DFT results

| Crystal | Symmetry | Case | Theory | Remark | Electron work function [eV] |
|---|---|---|---|---|---|
| TaCrB4 | P6/mmm | (11-20) surface, 4.6 Å film | DFT-PBEsol | - | 5.22 |
| hexagonal AlPt2Y (10-10) surface | P63/mmc, hexagonal | film thickness 11.2 Å | DFT (LDA) | - | 3.69 |
| tetragonal Al4CuNiRu2 (100) surface | I4mm, tetragonal | film thickness 4.0 Å | HSE12s | - | 4.73 |
| tetragonal Ti5GeSb2 (101) surface | I4/mcm, tetragonal | film thickness 4.6 Å | DFT (LDA) | - | 4.40 |
| tetragonal CoRh4 (110) surface | I4/m, tetragonal | film thickness 4.2 Å | vdW-DF-C09 | - | 4.52 |
| orthorhombic La3B2N4 (100) surface | Immm, orthorhombic | film thickness 3.6 Å | hybrid DFT (HSE06) | - | 2.57 |
| ZrNi2Si | P63/mmc | (10-10) surface, 6.8 Å film | hybrid DFT (HSE06) | - | 3.66 |
| Sc2N | - | (001) thin film, thickness: approx. 7 Å | vdW-DF3-opt1 | - | 3.05 |
| half-Heusler IrTaGe (110) surface | - | film thickness 12.6 Å | WC | - | 4.53 |
| hexagonal WCa3N3 (0001) surface | P63/m, hexagonal | film thickness 12.5 Å | hybrid DFT (HSE06) | - | 2.81 |
| tetragonal Ga4Mn5V (110) surface | P4/mmm, tetragonal | film thickness 8.0 Å | DFT-PBEsol | doubtful | 4.78 |
| In3Ru | - | (100) thin film, approximately 7 Å thick, with Pb on the outermost In sites | hybrid DFT (HSE06) | doubtful: this k-mesh is coarse for a metal | 4.11 |
| tetragonal GaCuSrSi2 (100) surface | I-4m2, tetragonal | film thickness 4.3 Å | hybrid DFT (HSE06) | doubtful | 3.51 |
| tetragonal RuW8 (100) surface | I4/mmm, tetragonal | film thickness 9.4 Å | DFT (r2SCAN) | - | 4.16 |
| tetragonal Nb2HfCN2 (110) surface | I4mm, tetragonal | film thickness 8.9 Å | DFT-PBEsol | - | 3.03 |
| tetragonal Ru5V4Sc (110) surface | P4/mmm, tetragonal | film thickness 8.5 Å | DFT (r2SCAN) | - | 4.50 |
| tetragonal Cu8Si (100) surface | I4/mmm, tetragonal | film thickness 15.0 Å | DFT (r2SCAN) | - | 4.30 |
| CuPt2 | - | (001) thin film, thickness: approx. 11 Å | r2SCAN+SOC | - | 5.71 |
| Al2Ni2Co | - | (001) thin film, ~7 Å thick, indexed on the ordered crystal's axes | BLYP | - | 4.51 |
| RhFeTa4 | - | (101) thin film, thickness: approx. 8 Å | hybrid DFT (HSE06) | doubtful: this k-mesh is coarse for a metal | 4.36 |
| monoclinic Al9TaTi2 (100) surface | C2/m, monoclinic | film thickness 20.5 Å | optB88-vdW | - | 4.29 |
| hexagonal CuLaMg (10-10) surface | P-62m, hexagonal | film thickness 6.6 Å | EV93 | - | 2.47 |
| Ru2MoNb3 | - | (010) thin film, ~13 Å thick ({110} of the parent cubic lattice), outermost Ru replaced by Ni | HISS | - | 3.93 |
| monoclinic RuTa5 (110) surface | C2/m, monoclinic | film thickness 9.2 Å | DFT (LDA) | - | 4.03 |
| Heusler SnCuRh2 (110) surface | Fm-3m, cubic | film thickness 6.5 Å | r2SCAN+SOC | - | 4.75 |
| hexagonal Al3Zn4 (0001) surface | P63/m, hexagonal | film thickness 9.2 Å | DFT (r2SCAN) | - | 3.93 |
| monoclinic WTaS3Se | Pm, monoclinic | nanosheet, 2-layer | rVV10 | doubtful | 5.65 |
| Nb2S | C2/m | (100) surface, 13.6 Å film | DFT-PBEsol | - | 4.01 |
| rhombohedral Ga2NiBa (11-20) surface | R-3m, rhombohedral | film thickness 10.4 Å | WC | - | 3.00 |
| Ag3Cu2 | I4/mmm | (110) surface, 5.9 Å film | r2SCAN+D4 | - | 4.36 |
| Sr3Pd2Sn3 | C2/m | (010) surface, 11.7 Å film | HSE12s | - | 3.64 |
| tetragonal Al5Co2Ta (100) surface | I4/mmm, tetragonal | film thickness 3.9 Å | hybrid DFT (HSE06) | doubtful | 4.41 |